[DFT-HSE06] K2LaNbO4(O2) (P-421m, no. 113): calculated band gap = 5.05 eV
[DFT-r2SCAN] Th2ZrPt3Sn3 (P3m1): calculated band gap = 0.91 eV
[r2SCANh] NaBa3TaO6 (R-3c, no. 167): calculated band gap = 4.71 eV
[DFT-HSE06] BaHgO2 (P63/mmc, no. 194): calculated band gap = 3.97 eV
[r2SCAN+U] Sr2FeCrO5 (Ima2, no. 46): calculated band gap = 1.77 eV
[DFT-HSE06] CaCd2In2P4 (P-3m1, no. 164): calculated band gap = 0.23 eV
[DFT-HSE06] AlRuO4 (I41md, no. 109): calculated band gap = 1.46 eV
[DFT-HSE06] KBiO2 (Fdd2): calculated band gap = 3.63 eV